Calculated properties

* BaGeO3 [No. 38]: PBEsol conduction-band effective mass 0.23 mₑ
* PbSnO2, sheet, +0.8% biaxial strain in its plane: PBE IP 4.60 eV
* WMoS2Se2 [P-3m1], +1% uniaxial strain along [1-100]: PBE+D3(BJ) mean atomic volume 18.7 Å³ per atom
* CsSrBr3 [No. 62], -2.25% [010] uniaxial strain: PBEsol conduction-band effective mass 0.34 mₑ